Computed values

[r2SCAN+rVV10] BiPoF in R3m: net magnetization = 0.00 μ_B/atom
[r2SCAN] Na3As in P63/mmc: net magnetization = 0.00 μ_B/atom
[PBEsol] Rb2Na3(N3)5 in P-1: net magnetization = 0.00 μ_B/atom
[r2SCAN+rVV10] NO2Br in Cmc21: net magnetization = 0.00 μ_B/atom
[HSE06+D3] scheelite HfGeO4: net magnetization = 0.00 μ_B/atom
[r2SCAN+D4] Li4TiS4 in P63mc: net magnetization = 0.00 μ_B/atom
[r2SCAN] Ta2MnFe3 intermetallic in P63/mmc: net magnetization = 0.34 μ_B/atom
[r2SCAN+rVV10] Bi2ScGaO6 (bismuth scandium gallium oxide) in Cm: net magnetization = 0.00 μ_B/atom